DFT results

| Formula | Symmetry | System | Method | Remark | ¹⁷⁷Hf Fermi contact hyperfine interaction [MHz] | Axial part (A∥ − A_iso)/2 of the ¹⁷⁷Hf hyperfine tensor [MHz] |
|---|---|---|---|---|---|---|
| m-HfO2 | - | defect pair of O-site S and the H interstitial, charge 0, spin 1/2, on the O site with 3 Hf at a mean 2.08 Å, about C1 symmetry, nucleus: Hf with 6 O at 2.05 to 2.26 Å, 1 H at 2.36 Å and 1 S at 2.57 Å, 2.36 Å from the atom with the most spin | DD-PBE0 on HSE06 geometries | this charge is never the stable one; the isotropic part lacks core polarization | -8.45 | -0.64 |
| ordered Hf0.5Zr0.5O2 | Pc | defect pair of Hf-site W and the Zr vacancy, polar orthorhombic phase, Hf and Zr in alternate (001) planes, charge -1, spin 1/2, about C1 symmetry, nucleus: Hf with 7 O at 2.01 to 2.29 Å, 4.18 Å from the atom with the most spin | HSE06 | this charge is never the stable one; the isotropic part lacks core polarization | 17.6 | 2.80 |